First-principles data

compound, symmetry, case, method, result
AgInHfBr6, "R3, #146", "gap: HSE06, wavelength: 589, thickness: 500", r2SCAN with independent particles and HSE06's gap, ε∞ (IPA) 4.68
BCN, "Imm2, #44", -, r2SCAN+rVV10 with independent particles and HSE06's gap, ε∞ (IPA) 7.46; difference in optical absorption threshold between polarizations 3.10 eV; photovoltaic efficiency limit for an absorber thickness of 500 nm 33.1 %
Rb3TeF, "Pm-3m, #221", -, r2SCAN with independent particles and HSE06's gap, ε∞ (IPA) 3.60; Abbe no. 10.7; difference in optical absorption threshold between polarizations 0.00 eV; photovoltaic efficiency limit for an absorber thickness of 500 nm 3.8 %; α(589 nm) 0.00 per μm
MgHgO2, "R-3m, #166", -, "an independent-particle absorption spectrum (r2SCAN+rVV10, shifted to HSE06's gap)", ε∞ (IPA) 4.94; Abbe no. 17.5; difference in optical absorption threshold between polarizations 0.16 eV; computed absorption onset relative to the band gap 0.72 eV
RbGeBr3, "R3m, #160", -, r2SCAN+rVV10 with independent particles and r2SCAN+rVV10's gap, ε∞ (IPA) 5.88; difference in optical absorption threshold between polarizations 0.11 eV
WSBr4, "I4, #79", "gap: HSE06, wavelength: 589, thickness: 500", r2SCAN+D4 with independent particles and HSE06's gap, ε∞ (IPA) 5.34
cristobalite-like GeSe2, I-42d, -, r2SCAN+rVV10 with independent particles and r2SCAN+rVV10's gap, ε∞ (IPA) 7.83; difference in optical absorption threshold between polarizations 0.22 eV
Ag3VO4, "R3c, #161", "gap: HSE06, wavelength: 589, thickness: 500", r2SCAN with independent particles and HSE06's gap, ε∞ (IPA) 5.33
Ba2InO3Cl, P4/nmm, -, r2SCAN with independent particles and G0W0's gap, ε∞ (IPA) 3.56; Abbe no. 37.5; difference in optical absorption threshold between polarizations 0.02 eV; α(285 nm) 0.00 per μm
K3BAs2, C2/c, -, r2SCAN+rVV10 with independent particles and HSE06's gap, ε∞ (IPA) 4.96; difference in optical absorption threshold between polarizations 0.37 eV; photovoltaic efficiency limit for an absorber thickness of 500 nm 8.4 %; α(589 nm) 0.00 per μm
ICl, P21/c, -, r2SCAN+rVV10 with independent particles and HSE06's gap, ε∞ (IPA) 5.54; Abbe no. 6.8; difference in optical absorption threshold between polarizations 0.03 eV; photovoltaic efficiency limit for an absorber thickness of 500 nm 5.7 %; α(589 nm) 0.00 per μm
InS, "R3m, #160", -, r2SCAN+rVV10 with independent particles and r2SCAN+rVV10's gap, ε∞ (IPA) 7.11; difference in optical absorption threshold between polarizations 1.39 eV
GeS2, "P42/nmc, #137", -, r2SCAN+rVV10 with independent particles and HSE06's gap, ε∞ (IPA) 5.83; difference in optical absorption threshold between polarizations 0.50 eV; photovoltaic efficiency limit for an absorber thickness of 500 nm 9.7 %; α(589 nm) 0.00 per μm
BSeBr, "Pnma, #62", "gap: HSE06, wavelength: 589, thickness: 500", r2SCAN with independent particles and HSE06's gap, ε∞ (IPA) 4.17
MgTa2S4, Imm2, -, r2SCAN with independent particles and r2SCAN's gap, ε∞ (IPA) 11.73; difference in optical absorption threshold between polarizations 0.13 eV
SbSeI, "Pnma, #62", -, r2SCAN+rVV10 with independent particles and r2SCAN+rVV10's gap, ε∞ (IPA) 11.39; difference in optical absorption threshold between polarizations 0.23 eV
Na3Ag3Sb2, "R-3m, #166", "gap: HSE06, wavelength: 589, thickness: 500", PBE with independent particles and HSE06's gap, ε∞ (IPA) 15.24
Zn3In2Se6, R3, -, r2SCAN+rVV10 with independent particles and HSE06's gap, ε∞ (IPA) 6.57; difference in optical absorption threshold between polarizations 0.07 eV; photovoltaic efficiency limit for an absorber thickness of 100 nm 12.8 %; α(589 nm) 2.71 per μm
NbOI3, C2, -, "an independent-particle absorption spectrum (r2SCAN, shifted to HSE06's gap)", ε∞ (IPA) 7.73; long-wavelength birefringence in the independent-particle approximation 0.338; long-wavelength refractive index (IPA) 2.78; computed absorption onset relative to the band gap 0.38 eV
RbInClF3, "Cmcm, #63", -, r2SCAN with independent particles and HSE06's gap, ε∞ (IPA) 2.32; Abbe no. 52.3; difference in optical absorption threshold between polarizations 0.62 eV; α(589 nm) 0.00 per μm
Hg4Sb4O5Br6, P21/c, -, r2SCAN with independent particles and HSE06's gap, ε∞ (IPA) 4.48; Abbe no. 12.3; difference in optical absorption threshold between polarizations 0.16 eV; photovoltaic efficiency limit for an absorber thickness of 500 nm 2.1 %; α(589 nm) 0.00 per μm
Cs2SnO2, P212121, -, r2SCAN+rVV10 with independent particles and HSE06's gap, ε∞ (IPA) 3.93; Abbe no. 8.7; difference in optical absorption threshold between polarizations 0.21 eV; photovoltaic efficiency limit for an absorber thickness of 500 nm 6.0 %; α(589 nm) 0.00 per μm
K2MgZnP2, "Ibam, #72", -, r2SCAN+rVV10 with independent particles and r2SCAN+rVV10's gap, ε∞ (IPA) 6.96; difference in optical absorption threshold between polarizations 0.46 eV
Cs3Nb(O2)4, "I-42m, #121", -, r2SCAN with independent particles and HSE06's gap, ε∞ (IPA) 2.98; Abbe no. 46.5; difference in optical absorption threshold between polarizations 0.06 eV; α(589 nm) 0.00 per μm